## ScTiCu4GaAl in P4/mmm
r2SCAN meta-GGA results
plasma frequency: 4.28 eV
rms Fermi velocity: 6.32 ×10⁵ m/s
resistivity times mean free path: 17.4 ×10⁻¹⁶ Ω m²
lowest plasma frequency: 4.26 eV
highest plasma frequency: 4.33 eV
resistivity times mean free path along best axis: 17.3 ×10⁻¹⁶ Ω m²

## tetragonal BaPdInSn2 in I4mm
r2SCAN meta-GGA results
mean Bader charge (Ba): 1.25 e
mean Bader charge (Pd): -0.89 e
mean Bader charge (In): -0.09 e
mean Bader charge (Sn): -0.13 e

## V2CoRh6 in Fmmm
r2SCAN meta-GGA results
volume: 13.3 Å³/atom

## K3PbIn3I8 in R-3m
r²SCAN+rVV10 results
theoretical least direct gap: 2.61 eV
theoretical band gap with spin-orbit coupling: 2.16 eV

## trigonal Cs3RbTl2F9 in P-3m1
r2SCAN meta-GGA results
mean Bader basin volume (Cs): 37.3 Å³
mean Bader basin volume (Rb): 23.2 Å³
mean Bader basin volume (Tl): 17.1 Å³
mean Bader basin volume (F): 17.1 Å³

## CsRb2CeF6 in P21/c
r²SCAN+U results
electron mass (at 20° from the normal to the bc plane): 0.56 m_e
electron mass (along [10−1]): 0.57 m_e
electron mass (along b): 0.61 m_e

## rhombohedral LaNi3 in R-3m
r2SCAN meta-GGA results
unscreened plasma energy of free electrons: 4.41 eV
least unscreened plasma energy over polarisations: 2.69 eV
lowest plasmon: 8.84 eV
plasmonic quality −ε1/ε2 at 633 nm: 0.07
sunlight absorbed by an opaque piece: 40 %
daylight through a 10 nm film: 26 %

## La3YAl8 in R3m
r2SCAN meta-GGA results
resistivity times mean free path along worst axis: 21.2 ×10⁻¹⁶ Ω m²

## trigonal Rb2MgFeH6 in P-3m1
r2SCAN meta-GGA results
energy above hull: 0.0 meV/atom
cohesive energy: 2.48 eV/atom
density: 2.87 g/cm³

## monoclinic Y2NiF8 in C2/m
HSE06 hybrid DFT results
sizes of the largest moments within atomic spheres (Ni): 1.75 μB

## monoclinic Ca3TaO6 in C2/m
r2SCAN meta-GGA results
net moment: 0.10 μB/atom

## tetragonal Fe2Pt3Au in P4/mmm
r2SCAN meta-GGA results
states at the Fermi level per eV per atom of its element (Fe 3d): 0.98
states at the Fermi level per eV per atom of its element (Pt 5d): 0.34
states at the Fermi level per eV per atom of its element (Au 5d): 0.20

## NiCu3 in R-3m
r2SCAN meta-GGA results
volume: 11.2 Å³/atom

## monoclinic RbTi2Br6 in C2/m
r²SCAN+U+rVV10 results
mean Bader basin volume (Rb): 28.9 Å³
mean Bader basin volume (Ti): 11.3 Å³
mean Bader basin volume (Br): 37.4 Å³

## tetragonal Y2Ni4RhSi3 in P-4m2
r2SCAN meta-GGA results
electrons per atom (filled shells, Y 4d): 2.2
band centre from the Fermi level (filled shells, Y 4d): -2.87 eV
electrons per atom (filled shells, Ni 3d): 8.9
band centre from the Fermi level (filled shells, Ni 3d): -2.34 eV
electrons per atom (filled shells, Rh 4d): 8.4
band centre from the Fermi level (filled shells, Rh 4d): -2.84 eV

## rhombohedral Ni4Zn in R-3m
r2SCAN meta-GGA results
reflectance (450 nm): 64 %
reflectance (550 nm): 67 %
reflectance (633 nm): 68 %
reflectance (650 nm): 68 %